rev-vdW-DF2 predicts that TiMoSe2Te2 [P-6m2] has an energy of formation of -0.57 eV per atom.
r²SCAN+rVV10 gives Mo3N2 [R-3m] an energy of formation of -0.48 eV per atom.
GGA-PBEsol predicts that RbCs2NbO4 [I-42m] has a static permittivity of 6.8.
HSE predicts that ordered Sr0.75Ca0.25Br2 [I4/mmm] (+3% uniaxial strain parallel to [001]) (remark: without LO-TO splitting) has a top optical phonon of 150 cm⁻¹.
PBEsol+DMFT gives CrSbF6 [R-3] a largest lasting moment of a d shell in the paramagnet of 2.945 μB and a largest instantaneous moment of a d shell of 3.034 μB.
r²SCAN+SOC predicts that Pt5AuIn2 [I4/mmm] (remark: doubtful: the average over energy may be far from the value at the Fermi level itself, and can even change the other way) has a density of states within about 0.2 eV of the Fermi level of 0.485 states/eV per atom.
GGA-PBEsol predicts that zinc metasilicate [Ibam] has a mean electronic relative permittivity of 2.724 and a long-wavelength refractive index (mean over directions) of 1.650. Experimentally, ZnSiO3 (amorphous) has a refractive index of 1.65 (at 589 nm).
r²SCAN gives CrB-type niobium monoboride (-0.8% (001) biaxial strain) a longest distance from B to its first shell of neighbours of 1.891 Å and a strain normal to the (001) plane of 0.418 %.
r²SCAN predicts that Be2PN3 [Cmc21] has a hole mass (harmonic mean over directions) of 0.963 m_e.
B3LYP predicts that wurtzite AlN [P63mc] (+3.38% shear strain between [0001] and [11-20]) has a calculated smallest direct gap of 6.165 eV. Measurements on unstrained AlN (2H, P63mc) find a band gap of 6.2 eV (direct).
r²SCAN predicts that Ga5N2P2As [Imm2] has an energy of formation of -0.34 eV per atom.
optB88-vdW predicts that HfSi2C3 [P3m1] has a volume of 12.3 Å³ per atom.
r²SCAN predicts that GaAlNP [R3m] (at 6 GPa) has a lowest optical phonon at the zone centre (negative if imaginary) of 110.2 cm⁻¹.
r²SCAN predicts that RbTaF3 [Pm-3m] (-2.25% (001) biaxial strain) has a density of states within about 0.2 eV of the Fermi level of 1.008 states/eV per atom and a mean in-plane stress, positive in tension of -3.181 GPa.
PET-OMat-S+D3(BJ) (machine-learned potential) predicts that Bi3S3O2 [I4/mmm] (+2.4% biaxial strain in the (001) plane) (remark: without LO-TO splitting) has a top optical phonon of 514 cm⁻¹.
DD-RSH-CAM predicts that 2-manganese tetraphosphide (remark: doubtful: the k-points may have missed a band edge, or a crossing of bands) has a calculated band gap of 1.88 eV. Experiment gives MnP4 (monoclinic 8-layer (8L), C2/c) a band gap of 0.28 eV (single crystal, thermal gap, twice the resistivity activation energy, resistivity vs temperature).